Calculated properties

At the r2SCAN+rVV10 level, a CuBiP₂S₆ monolayer isostructural with monolayer CuInP₂S₆ (upward-pointing dipole, relaxed from a polar starting structure) (remark: this method missed its lab check) shows a height of the mobile cation above the layer's middle of 1.355 Å.